Computed values

## Y8CoGa2 in C2/m
r²SCAN results
volume scaling exponent of the magnetic moment: 1.63
incompressibility K: 50.6 GPa

## Ga4NiCo2Y in No. 166
r²SCAN results
volume scaling exponent of the magnetic moment: 1.73
incompressibility K: 108 GPa

## Y12Ni6Sb in Im-3
r²SCAN results
volume scaling exponent of the magnetic moment: 10.8
incompressibility K: 59.4 GPa

## AlRhNiHf in No. 216
r²SCAN results
volume scaling exponent of the magnetic moment: 1.82
incompressibility K: 186 GPa

## Bi2ZnTi8 in No. 12
r²SCAN results
volume scaling exponent of the magnetic moment: 2.24
incompressibility K: 97.1 GPa

## Al5Rh6Mn in No. 65
r²SCAN results
volume scaling exponent of the magnetic moment: 0.25
incompressibility K: 208 GPa

## Y2FeSn2 in C2/m
r²SCAN results
volume scaling exponent of the magnetic moment: 0.54
incompressibility K: 74.1 GPa

## Ga4Rh5Fe in No. 123
r²SCAN results
volume scaling exponent of the magnetic moment: 0.42
incompressibility K: 212 GPa

## Ir9FeTi2 in No. 123
r²SCAN results
volume scaling exponent of the magnetic moment: 0.85
incompressibility K: 315 GPa

## Co3MnSc2 in No. 194
r²SCAN results
volume scaling exponent of the magnetic moment: 1.08
incompressibility K: 119 GPa

## Mn2CoInC in P4/mmm
r²SCAN results
volume scaling exponent of the magnetic moment: 0.68
incompressibility K: 147 GPa

## ordered Ba1.5Sr0.5Ni in No. 12
r2SCAN+rVV10 results
volume scaling exponent of the magnetic moment: -0.32
incompressibility K: 11.9 GPa

## Fe2Ti2Ba2As4O in No. 139
r²SCAN results
volume scaling exponent of the magnetic moment: 0.74
incompressibility K: 68.9 GPa

## Cr3WHf2 in No. 166
r²SCAN results
volume scaling exponent of the magnetic moment: 14.1
incompressibility K: 147 GPa

## FeCrV4 in No. 12
r²SCAN results
volume scaling exponent of the magnetic moment: 9.74
incompressibility K: 137 GPa

## EuRbS2 in No. 166
r2SCAN+rVV10 results
volume scaling exponent of the magnetic moment: 0.12
incompressibility K: 40.9 GPa

## PdRh2V in No. 123
r²SCAN results
volume scaling exponent of the magnetic moment: 6.55
incompressibility K: 237 GPa

## AlInIr2Co2Hf2 in No. 115
r²SCAN results
volume scaling exponent of the magnetic moment: 1.07
incompressibility K: 189 GPa

## Cu3RuF8 in C2
r²SCAN results
volume scaling exponent of the magnetic moment: 0.01
incompressibility K: 47.4 GPa

## Al2CuCo3Hf2 in No. 156
r²SCAN results
volume scaling exponent of the magnetic moment: 2.37
incompressibility K: 143 GPa

## CoRuAlGe in F-43m
r²SCAN results
volume scaling exponent of the magnetic moment: 3.75
incompressibility K: 201 GPa

## FeMn2TaC in No. 123
r²SCAN results
volume scaling exponent of the magnetic moment: 2.95
incompressibility K: 217 GPa

## Zn5Fe3 in No. 65
r²SCAN results
volume scaling exponent of the magnetic moment: 0.76
incompressibility K: 125 GPa

## Cr2Sc2Ba3As2O5 in No. 139
r²SCAN results
volume scaling exponent of the magnetic moment: 0.46
incompressibility K: 82.9 GPa